First-principles data

Ti3AuH3 [Pm-3n], Mo substituting for Ti, 1 in 12; r2SCAN meta-GGA; density of states within about 0.4 eV of the Fermi level 0.517 states/eV per atom
Pd3Ni [P4/mmm], neutral Ni-site vacancy (VNi), supercell size: 32 atoms; r2SCAN meta-GGA; mean outward shift of the defect site's first shell of neighbours -0.028 Å; largest shift of a host atom 0.059 Å
Al4P2AsSb(11-20) surface [P3m1], 6.0 Å thick layer; BEEF-vdW; ionization potential 5.4 eV
La6SbBi3As2 [C2]; r2SCAN meta-GGA; density of states within about 0.4 eV of the Fermi level 0.146 states/eV per atom
Sn2HfSiO6 [R3], sheet, 2L; r²SCAN+rVV10; mean distance to the nearest neighbour 1.897 Å; height between the outermost atoms 11.19 Å; mean spacing of the layers 6.858 Å
WCoNi2(100) surface [I4/mmm], 5.2 Å thick layer; DFT (PBEsol); density of states within about 0.2 eV of the Fermi level 1.192 states/eV per atom; spin polarisation near the Fermi level -29.47 %; largest spin moment on one atom 1.142 μB
MgGd3AlS7 [P63], neutral S-site vacancy (VS) (site 1 of 3), supercell size: 24 atoms; HSE06 hybrid DFT; computed widest gap near the Fermi level 2.268 eV; computed gap between filled and empty levels 2.268 eV; net spin moment of the cell 42 μB; largest spin moment on one atom 7.028 μB
Sc2Cu2Zn3 [C2/m], Ga at the Zn position (GaZn) (12-fold site), substitution level 1/12; HSE06 hybrid DFT; substitution energy -0.4 eV
PrTeCl(100) surface [P4/nmm], 4.4 Å thick layer; PBEsol+U; net moment 0.7 μB per atom
InGaP2(11-20) surface [R-3m], 6.0 Å thick layer; DFT (PBEsol); ionization potential 4.8 eV
ilmenite-type CaSnO3, Bi at the Ca position (BiCa), substitution level 1/8; MACE-MPA-0 (machine-learned potential); substitution energy 4.7 eV
BiSeBr [P3m1], sheet, 1 layer; HLE17; hole mass (harmonic mean over directions) 1.277 m_e
Hf3RhCoCuAl3 [P-6], neutral Al-on-Hf antisite, 27-atom cell; r²SCAN+SOC; density of states within about 0.4 eV of the Fermi level 0.405 states/eV per atom
SrCa2Au [P4mm], (110) surface, 8.0 Å film; r²SCAN+SOC; density of states within about 0.2 eV of the Fermi level 0.851 states/eV per atom
Ga5N2As2Sb(11-20) surface [R3m], 7.4 Å thick layer; r2SCAN meta-GGA; electron affinity 3.7 eV
TiS2 [I41/amd], Pd at the Ti position (PdTi), substitution level 1/8; DFT (PBEsol); substitution energy 3.7 eV
BaZrSiO5 [C2/c], neutral Ba on the Zr site (BaZr), supercell size: 32 atoms; r2SCAN meta-GGA; mean outward shift of the defect site's first shell of neighbours 0.331 Å; largest shift of a host atom 1.204 Å
Sr2AuSb [Fm-3m], neutral Au-site vacancy (VAu), 32-atom supercell, referenced to the pure elements; SevenNet-l3i5 (machine-learned potential); defect formation energy 0.8 eV
Hf2As [P31m], Sb substituting for As (site 1 of 2), 1 in 9; MACE-MPA-0 (machine-learned potential); substitution energy 1.8 eV
Co4PdNi(010) surface [Amm2], 3.8 Å thick layer; r2SCAN meta-GGA; density of states within about 0.2 eV of the Fermi level 0.690 states/eV per atom; spin polarisation near the Fermi level -62.38 %; largest spin moment on one atom 2.194 μB
In2Al2AsSb3 [P3m1], neutral As on the Sb site (AsSb) (site 1 of 3), supercell size: 32 atoms; PBEsol0; computed widest gap near the Fermi level 0.906 eV; computed gap between filled and empty levels 0.906 eV
Pd6InBi2(10-10) surface [P-62m], 19.5 Å thick layer; HSE06 hybrid DFT; work function 4.3 eV
SrCa2N2(11-20) surface [P-3m1], 5.9 Å thick layer; HSE06 hybrid DFT; electron affinity 2.1 eV
Bi4Sb2S2Te7 [P1], sheet, 1 layer thick; r²SCAN+D3(BJ) (remark: doubtful); ionization potential 5.7 eV
Hg2SnSiAs4 [I-4]; r2SCAN meta-GGA; volume 26 Å³ per atom
LaPtGe2 [P21/m], Sn at the Ge position (SnGe) (3-fold site), substitution level 1/16; HSE06 hybrid DFT; density of states within about 0.4 eV of the Fermi level 0.309 states/eV per atom
Bi2Sb2Se3Te3 [P2/m], sheet, 2 layers; HISS+SOC; ionization potential 5.4 eV
LaYAgAl(110) surface [F-43m], 10.4 Å thick layer; MS-PBEl; computed band gap 0.0 eV
Ni4CuIn [F-43m], Zn at the Ni position (ZnNi), substitution level 1/16; HSE06 hybrid DFT (remark: not the ground state; doubtful); density of states within about 0.4 eV of the Fermi level 0.588 states/eV per atom
KScS2 [R-3m], (11-20) surface, 3.8 Å film; DFT-LDA; computed band gap 2.7 eV
AgCd2InSe4 [Fmm2]; HSE06 hybrid DFT; computed band gap 1.2 eV
Ni2Ga2Al, (11-20) film, ca. 8 Å thick, in the ordered crystal's own setting; HISS; work function 4.9 eV